Relaxed structures from a DFT study of Ta on Si's site at the Si core of the basal 90° Shockley partial in SiC (P63mc)

They can include metastable forms and reference structures, such as a clean host or a free molecule. Learned potentials proposed many of the starting structures, and made any amorphous part.

The defect in the dipole's cell (C448Si447Ta, net moment 1 μB), relaxed in r2SCAN:
896
Lattice="19.5527 -20.1928 -1.5565 17.7566 20.1928 1.5522 0 0 12.3107" pbc="T T T"
Si 8.973 -2.385 -0.184
C 8.888 -5.502 -0.064
C 17.592 -17.96 -0.024
Si 19.38 -17.34 -0.016
C 19.463 -15.448 -0.016
Si 15.96 -14.776 -0.021
Si 21.25 -14.826 -0.015
C 15.983 -12.89 -0.017
C 21.287 -12.924 -0.015
Si 14.216 -12.263 -0.017
Si 19.516 -12.289 -0.014
Si 24.855 -12.316 -0.019
C 14.208 -10.392 -0.015
C 19.521 -10.398 -0.012
C 24.865 -10.405 -0.013
Si 12.431 -9.784 -0.017
Si 17.743 -9.764 -0.012
Si 23.081 -9.767 -0.01
Si 28.433 -9.762 -0.014
C 12.411 -7.911 -0.02
C 17.717 -7.872 -0.009
C 23.067 -7.859 -0.005
C 28.439 -7.832 -0.006
Si 8.882 -7.351 -0.036
Si 14.17 -7.279 -0.012
Si 19.486 -7.245 -0.006
Si 24.848 -7.22 -0.005
Si 30.226 -7.191 -0.011
C 14.128 -5.403 -0.007
C 19.431 -5.355 -0.001
C 24.811 -5.316 0.001
C 30.244 -5.261 -0.011
Si 10.643 -4.885 -0.018
Si 5.407 -4.813 -0.023
Si 15.872 -4.747 -0.002
Si 21.195 -4.716 0
Si 26.598 -4.661 0.013
Si 32.073 -4.675 -0.012
C 10.652 -3.054 -0.007
C 5.49 -2.927 -0.02
C 15.772 -2.856 0.008
C 21.082 -2.819 0.002
C 26.517 -2.762 0.044
C 32.151 -2.774 -0.019
Si 13.987 -2.252 0.008
Si 3.79 -2.239 0.008
Si 19.263 -2.203 0.005
Si 24.65 -2.185 0.003
Si 30.365 -2.063 -0.035
C 13.785 -0.365 0.032
C 19.058 -0.316 0.009
C 36.019 -0.3 -0.017
C 4.057 -0.347 0.067
Si 5.934 0.242 0.12
Si 11.992 0.23 0.074
Si 27.78 0.519 0.193
Si 9.407 0.205 1.202
C 8.071 -3.028 1.362
Si 29.951 0.548 1.371
C 8.972 2.096 1.413
C 20.239 -17.98 1.526
C 22.125 -15.468 1.526
C 16.815 -15.427 1.518
Si 23.924 -14.855 1.52
Si 18.592 -14.807 1.522
C 13.334 -12.871 1.522
C 18.628 -12.912 1.524
C 23.956 -12.944 1.521
Si 16.863 -12.276 1.524
Si 22.181 -12.302 1.525
C 11.552 -10.402 1.524
C 16.862 -10.394 1.526
C 22.189 -10.403 1.528
C 27.54 -10.412 1.524
Si 9.774 -9.804 1.522
Si 15.086 -9.771 1.526
Si 20.407 -9.768 1.529
Si 25.759 -9.763 1.527
C 9.764 -7.94 1.51
C 15.062 -7.889 1.526
C 20.385 -7.868 1.533
C 25.756 -7.843 1.534
Si 11.529 -7.322 1.525
Si 16.822 -7.255 1.531
Si 22.16 -7.239 1.534
Si 27.543 -7.194 1.537
C 6.256 -5.457 1.514
C 11.507 -5.461 1.53
C 16.769 -5.37 1.536
C 22.108 -5.344 1.54
C 27.533 -5.274 1.55
Si 8.028 -4.877 1.457
Si 13.24 -4.784 1.532
Si 18.523 -4.728 1.539
Si 23.881 -4.705 1.543
Si 29.341 -4.607 1.529
C 2.888 -2.872 1.538
C 13.166 -2.894 1.545
C 18.41 -2.835 1.544
C 23.77 -2.805 1.55
C 29.348 -2.652 1.52
Si 6.372 -2.359 1.525
Si 11.395 -2.309 1.528
Si 16.608 -2.216 1.549
Si 21.934 -2.188 1.547
Si 33.111 -2.16 1.517
C 1.349 -0.317 1.544
C 21.698 -0.301 1.546
C 33.383 -0.273 1.49
Si 19.894 0.324 1.549
Si 35.175 0.341 1.517
C 3.359 2.193 1.547
C 30.139 2.4 1.515
Si 5.187 2.795 1.542
Si 10.756 2.758 1.517
Si 31.901 2.94 1.517
C 5.254 4.695 1.534
C 10.692 4.661 1.532
C 16.072 4.713 1.547
C 31.949 4.817 1.529
Si 7.061 5.306 1.508
Si 12.473 5.318 1.542
Si 17.843 5.355 1.547
Si 28.446 5.484 1.538
C 7.081 7.227 1.527
C 12.447 7.229 1.542
C 17.801 7.251 1.546
C 23.125 7.278 1.547
C 28.436 7.343 1.537
Si 10.657 7.856 1.539
Si 16.015 7.872 1.545
Si 21.347 7.885 1.546
Si 26.657 7.921 1.544
C 10.659 9.775 1.543
C 16.007 9.767 1.544
C 21.331 9.763 1.543
C 26.645 9.781 1.536
Si 14.229 10.407 1.544
Si 19.56 10.395 1.544
Si 24.869 10.384 1.539
C 14.249 12.315 1.546
C 19.572 12.286 1.543
C 24.865 12.251 1.534
Si 16.039 12.933 1.545
Si 21.347 12.898 1.541
C 16.092 14.826 1.546
C 21.388 14.78 1.541
Si 17.889 15.451 1.546
Si 16.255 17.998 1.545
Si 27.438 -2.141 1.596
C 11.156 -0.419 1.595
C 16.392 -0.331 1.565
Si 3.156 0.301 1.563
Si 14.571 0.286 1.588
Ta 25.24 0.388 1.578
C 14.386 2.179 1.554
C 19.734 2.217 1.551
C 24.98 2.418 1.567
Si 16.158 2.823 1.551
Si 21.479 2.861 1.551
Si 26.72 3.014 1.589
C 21.406 4.744 1.55
C 26.693 4.867 1.562
Si 23.158 5.398 1.553
C 18.004 17.347 1.551
C 6.747 -0.524 1.756
C 27.133 -0.317 1.779
C 8.278 -0.527 2.47
Si 8.808 -2.357 2.905
C 30.759 -0.207 2.927
Si 8.882 -7.339 3.044
C 8.877 -5.479 3.02
Si 10.616 -4.829 3.05
Si 30.359 -2.067 3.038
Si 32.537 0.376 3.008
Si 7.946 2.718 2.971
C 7.959 4.641 3.026
C 17.578 -17.962 3.053
Si 19.371 -17.342 3.061
C 19.458 -15.449 3.062
Si 15.954 -14.782 3.058
Si 21.246 -14.826 3.063
C 15.98 -12.895 3.062
C 21.285 -12.925 3.064
Si 14.213 -12.271 3.063
Si 19.514 -12.291 3.064
Si 24.857 -12.318 3.058
C 14.209 -10.399 3.064
C 19.52 -10.399 3.067
C 24.866 -10.407 3.066
Si 12.434 -9.789 3.062
Si 17.742 -9.766 3.067
Si 23.081 -9.768 3.068
Si 28.433 -9.762 3.065
C 12.418 -7.922 3.059
C 17.716 -7.874 3.07
C 23.066 -7.861 3.073
C 28.438 -7.832 3.075
Si 14.172 -7.28 3.064
Si 19.484 -7.246 3.072
Si 24.847 -7.223 3.075
Si 30.225 -7.19 3.069
C 14.131 -5.403 3.066
C 19.429 -5.356 3.078
C 24.808 -5.322 3.084
C 30.241 -5.261 3.07
Si 5.408 -4.819 3.063
Si 15.871 -4.745 3.075
Si 21.192 -4.718 3.081
Si 26.595 -4.668 3.101
Si 32.07 -4.676 3.065
C 5.496 -2.941 3.071
C 10.574 -2.935 3.058
C 15.769 -2.852 3.085
C 21.075 -2.823 3.086
C 26.507 -2.773 3.129
C 32.146 -2.776 3.059
Si 3.785 -2.249 3.077
Si 13.978 -2.246 3.09
Si 19.259 -2.202 3.085
Si 24.642 -2.202 3.107
C 3.976 -0.351 3.106
C 13.7 -0.364 3.144
C 19.046 -0.316 3.084
C 36.009 -0.3 3.067
Si 5.768 0.239 3.144
Si 0.509 0.321 3.087
Si 17.247 0.311 3.093
Si 22.498 0.349 3.098
C 6.073 2.13 3.065
C 11.666 2.122 3.088
C 17.075 2.205 3.088
C 22.364 2.24 3.095
C 32.717 2.268 3.054
C 27.549 2.388 3.131
Si 2.493 2.829 3.088
Si 13.457 2.784 3.093
Si 18.83 2.842 3.087
Si 24.088 2.923 3.121
Si 34.493 2.875 3.064
Si 29.295 3.015 3.066
C 13.381 4.683 3.083
C 18.747 4.729 3.086
C 24.042 4.794 3.103
C 29.313 4.868 3.072
Si 9.763 5.279 3.066
Si 15.161 5.337 3.086
Si 20.507 5.371 3.087
Si 25.797 5.444 3.099
Si 31.083 5.449 3.07
C 9.761 7.208 3.076
C 15.125 7.241 3.084
C 20.467 7.26 3.084
C 25.776 7.311 3.086
Si 7.981 7.861 3.07
Si 13.335 7.864 3.083
Si 18.687 7.878 3.084
Si 23.999 7.902 3.085
Si 29.318 7.929 3.078
C 13.332 9.772 3.083
C 18.673 9.765 3.082
C 23.985 9.768 3.079
Si 11.552 10.425 3.082
Si 16.899 10.401 3.083
Si 22.213 10.389 3.081
C 16.918 12.299 3.083
C 22.217 12.269 3.079
C 11.564 12.353 3.085
Si 18.699 12.919 3.083
Si 23.99 12.868 3.072
Si 13.363 12.961 3.083
C 18.752 14.808 3.084
C 13.403 14.861 3.084
Si 20.538 15.427 3.082
Si 15.217 15.473 3.083
C 15.323 17.37 3.082
Si 18.911 17.98 3.09
C 24.275 -0.327 3.183
Si 11.822 0.221 3.19
Si 27.794 0.537 3.377
Si 8.341 0.213 4.293
Si 29.927 0.526 4.424
C 8.057 -3.006 4.496
C 8.8 2.081 4.503
C 20.235 -17.979 4.598
C 22.124 -15.467 4.6
C 16.809 -15.433 4.597
Si 23.923 -14.853 4.595
Si 18.588 -14.811 4.601
C 13.327 -12.886 4.6
C 18.626 -12.914 4.603
C 23.956 -12.943 4.597
Si 16.86 -12.281 4.602
Si 22.18 -12.301 4.602
C 11.552 -10.406 4.6
C 16.861 -10.397 4.605
C 22.19 -10.402 4.607
C 27.54 -10.414 4.601
Si 9.775 -9.806 4.596
Si 15.086 -9.771 4.603
Si 20.407 -9.767 4.606
Si 25.76 -9.763 4.606
C 9.766 -7.943 4.582
C 15.061 -7.888 4.604
C 20.386 -7.868 4.611
C 25.757 -7.842 4.613
Si 11.528 -7.319 4.588
Si 16.822 -7.255 4.608
Si 22.161 -7.238 4.613
Si 27.542 -7.191 4.62
C 6.256 -5.463 4.596
C 11.506 -5.455 4.583
C 16.768 -5.37 4.614
C 22.109 -5.343 4.621
C 27.529 -5.266 4.637
Si 8.02 -4.867 4.555
Si 13.246 -4.795 4.606
Si 18.521 -4.728 4.618
Si 23.885 -4.703 4.631
Si 29.327 -4.597 4.606
C 2.89 -2.866 4.618
C 13.181 -2.915 4.617
C 18.408 -2.835 4.624
C 23.773 -2.81 4.649
C 29.315 -2.621 4.596
Si 11.414 -2.362 4.628
Si 6.376 -2.3 4.607
Si 16.609 -2.216 4.625
Si 21.929 -2.186 4.63
Si 33.108 -2.163 4.59
C 1.364 -0.318 4.634
C 16.406 -0.33 4.632
C 21.656 -0.303 4.623
C 33.34 -0.272 4.572
Si 14.596 0.288 4.646
Si 19.872 0.325 4.627
Si 35.151 0.341 4.597
C 3.373 2.187 4.63
C 14.402 2.182 4.627
C 19.723 2.218 4.628
C 24.965 2.27 4.648
C 30.131 2.378 4.593
Si 10.687 2.686 4.6
Si 5.207 2.78 4.625
Si 16.165 2.826 4.627
Si 21.467 2.863 4.631
Si 31.888 2.932 4.596
C 10.659 4.62 4.612
C 5.261 4.684 4.614
C 16.077 4.715 4.624
C 21.4 4.748 4.627
C 26.671 4.829 4.642
C 31.943 4.808 4.607
Si 7.068 5.292 4.588
Si 12.456 5.298 4.619
Si 17.845 5.357 4.625
Si 23.148 5.413 4.63
Si 28.435 5.452 4.621
C 7.083 7.219 4.605
C 12.439 7.218 4.619
C 17.803 7.252 4.623
C 23.12 7.287 4.624
C 28.43 7.321 4.617
Si 10.655 7.856 4.615
Si 16.016 7.873 4.622
Si 21.343 7.888 4.623
Si 26.656 7.916 4.622
C 10.658 9.775 4.618
C 16.008 9.768 4.621
C 21.329 9.765 4.62
C 26.645 9.776 4.613
Si 14.23 10.41 4.62
Si 19.558 10.396 4.621
Si 24.87 10.384 4.616
C 14.249 12.317 4.621
C 19.571 12.286 4.621
C 24.867 12.255 4.611
Si 16.038 12.934 4.621
Si 21.346 12.897 4.619
C 16.091 14.829 4.621
C 21.387 14.778 4.619
Si 17.889 15.453 4.623
C 18.001 17.35 4.627
Si 16.25 17.999 4.621
Si 27.36 -2.074 4.677
C 6.596 -0.404 4.686
Si 3.183 0.296 4.662
Si 25.099 0.364 4.686
Si 26.682 2.965 4.664
C 11.026 -0.532 4.838
C 26.876 -0.235 4.814
C 9.484 -0.554 5.514
Si 8.973 -2.385 5.971
C 30.64 -0.213 6.042
C 17.584 -17.963 6.127
Si 19.376 -17.343 6.137
C 19.461 -15.45 6.138
Si 15.945 -14.793 6.136
Si 21.248 -14.827 6.14
C 15.974 -12.902 6.139
C 21.286 -12.925 6.141
Si 14.21 -12.271 6.137
Si 19.515 -12.291 6.141
Si 24.855 -12.316 6.136
C 14.207 -10.398 6.139
C 19.521 -10.399 6.144
C 24.865 -10.406 6.143
Si 12.431 -9.785 6.138
Si 17.743 -9.766 6.143
Si 23.083 -9.764 6.145
Si 28.434 -9.765 6.142
C 12.411 -7.912 6.135
C 17.717 -7.873 6.146
Si 8.883 -7.352 6.119
Si 14.17 -7.279 6.143
Si 19.485 -7.245 6.15
Si 30.231 -7.202 6.137
C 8.889 -5.503 6.092
C 14.127 -5.402 6.148
C 30.254 -5.285 6.13
Si 10.643 -4.885 6.137
Si 5.407 -4.813 6.133
Si 32.075 -4.683 6.138
C 10.652 -3.054 6.148
C 5.49 -2.927 6.135
C 32.155 -2.778 6.127
Si 30.366 -2.102 6.112
C 36.007 -0.301 6.132
Si 32.491 0.375 6.099
C 11.693 2.123 6.144
C 32.699 2.26 6.136
Si 7.957 2.722 6.09
Si 34.483 2.869 6.144
C 7.963 4.644 6.126
Si 9.763 5.283 6.145
Si 31.069 5.427 6.149
Si 7.981 7.86 6.147
C 23.072 -7.854 6.151
C 28.442 -7.839 6.15
Si 24.855 -7.213 6.154
C 19.428 -5.355 6.156
C 24.823 -5.304 6.167
Si 15.871 -4.747 6.153
Si 21.191 -4.716 6.16
Si 26.612 -4.631 6.193
C 15.772 -2.855 6.163
C 21.071 -2.82 6.168
Si 13.987 -2.252 6.163
Si 3.79 -2.239 6.162
Si 19.256 -2.201 6.166
Si 24.631 -2.135 6.197
C 13.786 -0.364 6.188
C 4.059 -0.347 6.221
C 19.043 -0.315 6.175
C 24.217 -0.278 6.168
Si 11.992 0.23 6.229
Si 0.499 0.322 6.156
Si 17.236 0.311 6.179
Si 22.478 0.343 6.163
C 6.104 2.139 6.181
C 17.071 2.204 6.171
C 22.351 2.241 6.165
C 27.52 2.352 6.219
Si 2.489 2.831 6.162
Si 13.469 2.796 6.157
Si 18.829 2.841 6.17
Si 24.072 2.93 6.168
Si 29.273 2.945 6.156
C 13.386 4.69 6.159
C 18.746 4.728 6.166
C 24.035 4.799 6.162
C 29.3 4.82 6.156
Si 15.164 5.34 6.161
Si 20.506 5.371 6.167
Si 25.791 5.44 6.175
C 9.763 7.211 6.153
C 15.126 7.242 6.16
C 20.467 7.26 6.163
C 25.774 7.308 6.163
Si 13.336 7.863 6.157
Si 18.686 7.878 6.163
Si 23.998 7.901 6.162
Si 29.315 7.924 6.153
C 13.333 9.77 6.158
C 18.673 9.765 6.161
C 23.985 9.768 6.156
Si 11.554 10.421 6.157
Si 16.899 10.401 6.16
Si 22.213 10.389 6.158
C 11.569 12.343 6.157
C 16.917 12.3 6.16
C 22.217 12.268 6.157
Si 18.699 12.919 6.16
Si 23.991 12.865 6.152
Si 13.364 12.958 6.159
C 18.751 14.81 6.161
C 13.407 14.859 6.157
Si 20.538 15.43 6.161
Si 15.216 15.473 6.159
C 15.321 17.372 6.157
Si 18.912 17.98 6.169
C 26.552 -2.695 6.255
Si 5.935 0.242 6.275
Si 27.177 0.536 6.52
Si 9.407 0.205 7.357
C 8.072 -3.028 7.518
Si 8.028 -4.877 7.612
C 33.361 -0.275 7.633
Si 25.09 0.528 7.59
C 8.972 2.095 7.569
C 20.24 -17.98 7.678
C 22.126 -15.468 7.68
C 16.815 -15.429 7.673
Si 23.925 -14.855 7.675
Si 18.592 -14.808 7.676
C 13.331 -12.875 7.677
C 18.628 -12.912 7.679
C 23.957 -12.944 7.676
Si 16.862 -12.279 7.677
Si 22.181 -12.3 7.68
C 11.552 -10.404 7.676
C 16.861 -10.396 7.679
C 22.191 -10.4 7.683
C 27.541 -10.414 7.679
Si 9.774 -9.804 7.676
Si 15.086 -9.772 7.678
Si 20.408 -9.766 7.683
Si 25.761 -9.763 7.683
C 9.764 -7.94 7.665
C 15.061 -7.889 7.68
C 20.388 -7.866 7.688
C 25.761 -7.843 7.69
Si 11.529 -7.322 7.68
Si 16.822 -7.256 7.685
Si 22.163 -7.234 7.69
Si 27.548 -7.195 7.692
C 6.256 -5.457 7.669
C 11.507 -5.461 7.685
C 16.768 -5.371 7.691
C 22.112 -5.339 7.697
C 27.554 -5.275 7.704
Si 13.239 -4.784 7.687
Si 18.52 -4.728 7.695
Si 23.885 -4.689 7.702
Si 29.381 -4.655 7.686
C 2.887 -2.872 7.692
C 13.166 -2.894 7.701
C 18.405 -2.835 7.704
C 23.766 -2.796 7.715
C 29.452 -2.759 7.681
Si 6.372 -2.359 7.68
Si 11.395 -2.309 7.683
Si 16.605 -2.216 7.706
Si 21.931 -2.183 7.708
Si 33.113 -2.167 7.67
C 11.156 -0.419 7.75
C 1.349 -0.318 7.694
C 16.39 -0.33 7.726
C 21.687 -0.299 7.717
Si 3.155 0.301 7.716
Si 14.57 0.286 7.746
Si 19.891 0.325 7.715
Si 35.164 0.338 7.664
Si 29.939 0.397 7.65
C 3.359 2.192 7.701
C 14.386 2.18 7.711
C 19.73 2.218 7.709
C 30.092 2.291 7.693
C 24.92 2.382 7.716
Si 5.187 2.794 7.697
Si 10.756 2.758 7.672
Si 16.158 2.823 7.709
Si 21.476 2.862 7.709
Si 31.866 2.898 7.682
C 5.254 4.694 7.689
C 10.692 4.661 7.688
C 16.072 4.714 7.703
C 21.403 4.746 7.707
C 26.673 4.846 7.723
C 31.928 4.784 7.687
Si 7.061 5.305 7.663
Si 12.473 5.318 7.697
Si 17.843 5.355 7.704
Si 23.154 5.401 7.71
Si 28.434 5.46 7.692
C 7.081 7.227 7.682
C 12.447 7.229 7.697
C 17.801 7.251 7.701
C 23.123 7.28 7.703
C 28.431 7.325 7.69
Si 10.658 7.855 7.694
Si 16.015 7.872 7.7
Si 21.346 7.886 7.702
Si 26.655 7.916 7.698
C 10.66 9.774 7.697
C 16.007 9.767 7.699
C 21.33 9.763 7.698
C 26.646 9.778 7.691
Si 14.229 10.407 7.698
Si 19.559 10.396 7.699
Si 24.869 10.383 7.694
C 14.248 12.315 7.698
C 19.571 12.287 7.698
C 24.866 12.25 7.689
Si 16.037 12.934 7.698
Si 21.347 12.898 7.696
C 16.09 14.828 7.698
C 21.388 14.78 7.696
Si 17.888 15.452 7.7
C 18 17.348 7.703
Si 16.249 17.998 7.696
Si 27.659 -2.099 7.758
Si 26.673 2.99 7.751
C 6.747 -0.524 7.912
C 28.17 -0.246 7.869
C 8.278 -0.527 8.626
Si 8.807 -2.357 9.061
C 30.825 -0.239 9.148
Si 7.946 2.718 9.127
C 17.591 -17.96 9.206
Si 19.378 -17.34 9.214
C 19.462 -15.447 9.215
Si 15.962 -14.774 9.213
Si 21.248 -14.825 9.217
C 15.984 -12.89 9.217
C 21.286 -12.923 9.218
Si 14.217 -12.266 9.215
Si 19.515 -12.289 9.218
Si 24.857 -12.317 9.213
C 14.21 -10.395 9.217
C 19.52 -10.397 9.221
C 24.867 -10.406 9.22
Si 12.434 -9.788 9.215
Si 17.742 -9.765 9.22
Si 23.084 -9.764 9.222
Si 28.434 -9.764 9.22
C 12.418 -7.921 9.213
C 17.717 -7.873 9.224
C 23.073 -7.854 9.227
C 28.442 -7.837 9.229
Si 8.882 -7.338 9.199
Si 14.172 -7.28 9.218
Si 19.485 -7.245 9.227
Si 24.857 -7.212 9.228
Si 30.232 -7.202 9.231
C 8.877 -5.478 9.175
C 14.13 -5.403 9.222
C 19.428 -5.356 9.233
C 24.828 -5.304 9.231
C 30.259 -5.285 9.238
Si 5.408 -4.819 9.218
Si 10.616 -4.829 9.205
Si 15.87 -4.745 9.231
Si 21.192 -4.716 9.235
Si 32.084 -4.69 9.226
Si 26.618 -4.631 9.232
C 5.495 -2.941 9.226
C 10.574 -2.935 9.213
C 15.767 -2.852 9.241
C 21.072 -2.822 9.243
C 32.18 -2.795 9.226
C 26.57 -2.697 9.233
Si 3.784 -2.249 9.232
Si 13.977 -2.246 9.246
Si 19.259 -2.203 9.243
Si 24.683 -2.13 9.215
Si 30.411 -2.101 9.215
C 19.05 -0.317 9.248
C 36.015 -0.301 9.211
C 24.427 -0.243 9.183
Si 0.512 0.321 9.236
Si 22.571 0.354 9.227
Si 32.574 0.366 9.189
C 6.073 2.13 9.22
C 11.666 2.122 9.244
C 17.077 2.205 9.246
C 22.367 2.241 9.25
C 32.722 2.262 9.214
Si 2.494 2.828 9.242
Si 13.456 2.784 9.249
Si 18.832 2.842 9.245
Si 34.496 2.874 9.219
Si 29.292 3.003 9.231
C 7.959 4.641 9.181
C 13.381 4.683 9.239
C 18.747 4.729 9.243
C 29.309 4.857 9.225
Si 9.763 5.28 9.221
Si 15.161 5.337 9.242
Si 20.508 5.371 9.245
Si 31.079 5.443 9.227
C 9.762 7.209 9.231
C 15.125 7.241 9.24
C 20.467 7.26 9.241
C 25.774 7.312 9.241
Si 7.981 7.859 9.225
Si 13.336 7.864 9.238
Si 18.687 7.878 9.24
Si 23.998 7.902 9.241
Si 29.316 7.927 9.228
C 13.333 9.771 9.238
C 18.673 9.765 9.238
C 23.985 9.769 9.234
Si 11.554 10.422 9.237
Si 16.899 10.401 9.238
Si 22.212 10.389 9.236
C 11.567 12.347 9.239
C 16.916 12.3 9.237
C 22.216 12.269 9.234
Si 18.698 12.919 9.237
Si 23.99 12.868 9.228
Si 13.364 12.957 9.237
C 18.751 14.808 9.238
C 13.407 14.857 9.236
Si 20.537 15.427 9.237
Si 15.218 15.472 9.238
C 15.325 17.37 9.236
Si 18.909 17.979 9.243
C 3.975 -0.351 9.26
C 13.698 -0.364 9.301
Si 5.768 0.239 9.299
Si 11.821 0.221 9.346
Si 17.249 0.311 9.254
C 27.543 2.372 9.293
Si 24.085 2.925 9.265
C 24.04 4.797 9.26
Si 25.792 5.446 9.257
Si 27.901 0.554 9.56
Si 8.341 0.213 10.448
Si 30.001 0.554 10.635
C 9.765 -7.941 10.738
Si 11.528 -7.319 10.744
C 11.505 -5.455 10.738
Si 8.019 -4.867 10.711
C 8.057 -3.006 10.651
C 33.398 -0.277 10.729
C 8.8 2.081 10.658
Si 7.068 5.292 10.743
C 20.239 -17.978 10.755
C 22.125 -15.466 10.755
C 16.82 -15.425 10.752
Si 23.924 -14.853 10.75
Si 18.595 -14.806 10.755
C 13.334 -12.867 10.754
C 18.63 -12.91 10.757
C 23.956 -12.943 10.752
Si 16.865 -12.274 10.756
Si 22.181 -12.3 10.756
C 11.553 -10.4 10.754
C 16.862 -10.392 10.759
C 22.19 -10.401 10.76
C 27.54 -10.413 10.756
Si 9.775 -9.804 10.751
Si 15.086 -9.769 10.757
Si 20.408 -9.766 10.761
Si 25.761 -9.762 10.76
C 15.061 -7.886 10.759
C 20.387 -7.866 10.765
C 25.759 -7.841 10.767
Si 16.822 -7.255 10.763
Si 22.164 -7.235 10.767
Si 27.544 -7.189 10.766
C 6.256 -5.462 10.751
C 16.768 -5.37 10.769
C 22.115 -5.339 10.771
C 27.533 -5.262 10.775
Si 13.246 -4.795 10.761
Si 18.521 -4.729 10.772
Si 23.891 -4.694 10.765
Si 29.335 -4.597 10.763
C 2.891 -2.866 10.773
C 13.18 -2.916 10.773
C 18.407 -2.836 10.78
C 23.793 -2.795 10.757
C 29.335 -2.619 10.755
Si 11.414 -2.362 10.784
Si 6.376 -2.3 10.762
Si 16.608 -2.217 10.78
Si 21.947 -2.186 10.771
Si 33.127 -2.165 10.756
Si 27.389 -2.081 10.822
C 6.595 -0.404 10.841
C 1.364 -0.317 10.788
C 16.405 -0.331 10.788
C 21.717 -0.3 10.764
Si 3.183 0.297 10.817
Si 14.596 0.288 10.802
Si 19.904 0.325 10.776
Si 35.182 0.34 10.751
Si 25.184 0.378 10.766
C 3.373 2.187 10.785
C 14.402 2.182 10.783
C 19.733 2.217 10.785
C 24.982 2.276 10.793
C 30.16 2.411 10.759
Si 10.686 2.686 10.756
Si 5.207 2.78 10.78
Si 16.166 2.826 10.783
Si 21.477 2.86 10.785
Si 31.912 2.948 10.757
Si 26.691 2.975 10.822
C 10.659 4.621 10.767
C 5.261 4.685 10.769
C 16.077 4.715 10.78
C 21.404 4.746 10.784
C 26.676 4.838 10.795
C 31.955 4.821 10.762
Si 12.456 5.298 10.774
Si 17.845 5.357 10.781
Si 23.152 5.411 10.787
Si 28.436 5.468 10.77
C 7.083 7.219 10.76
C 12.439 7.218 10.775
C 17.803 7.252 10.779
C 23.12 7.287 10.781
C 28.43 7.332 10.768
Si 10.656 7.856 10.771
Si 16.017 7.873 10.777
Si 21.344 7.888 10.779
Si 26.655 7.921 10.776
C 10.66 9.775 10.775
C 16.008 9.768 10.777
C 21.329 9.765 10.776
C 26.645 9.78 10.768
Si 14.23 10.409 10.776
Si 19.558 10.396 10.776
Si 24.869 10.386 10.771
C 14.248 12.316 10.777
C 19.57 12.286 10.776
C 24.866 12.256 10.766
Si 16.038 12.934 10.777
Si 21.345 12.897 10.774
C 16.091 14.828 10.777
C 21.387 14.778 10.774
Si 17.889 15.452 10.778
C 18.003 17.349 10.782
Si 16.252 17.997 10.776
C 26.945 -0.242 10.929
C 11.025 -0.532 10.994
C 9.483 -0.554 11.669
C 24.297 -0.314 12.235
C 30.777 -0.201 12.188
Si 7.957 2.722 12.246
Si 0.506 0.323 12.315
Si 17.243 0.311 12.329
Si 22.523 0.347 12.312
Si 32.562 0.377 12.254
C 6.104 2.139 12.337
C 11.693 2.123 12.299
C 17.074 2.204 12.325
C 22.372 2.239 12.324
C 32.73 2.271 12.29
Si 2.491 2.832 12.317
Si 13.469 2.796 12.312
Si 18.832 2.84 12.323
Si 24.096 2.921 12.314
Si 34.503 2.877 12.298
Si 29.302 3.021 12.301
C 7.962 4.644 12.281
C 13.386 4.69 12.314
C 18.747 4.727 12.321
C 24.045 4.793 12.318
C 29.313 4.874 12.304
Si 9.763 5.283 12.301
Si 15.164 5.34 12.316
Si 20.508 5.37 12.321
Si 25.799 5.446 12.33
Si 31.086 5.453 12.302
C 9.762 7.211 12.309
C 15.126 7.242 12.316
C 20.467 7.259 12.319
C 25.776 7.313 12.317
Si 7.981 7.86 12.303
Si 13.336 7.863 12.313
Si 18.687 7.878 12.318
Si 24 7.903 12.318
Si 29.318 7.932 12.307
C 13.334 9.77 12.314
C 18.673 9.765 12.316
C 23.985 9.769 12.312
Si 11.554 10.421 12.316
Si 16.899 10.401 12.316
Si 22.213 10.389 12.314
C 11.57 12.342 12.322
C 16.917 12.3 12.316
C 22.217 12.269 12.312
Si 18.699 12.919 12.315
Si 23.99 12.866 12.307
Si 13.366 12.956 12.319
C 18.751 14.809 12.316
C 13.411 14.855 12.322
Si 20.538 15.43 12.316
Si 15.221 15.47 12.318
C 15.333 17.366 12.319
Si 18.913 17.98 12.325
C 27.553 2.391 12.367
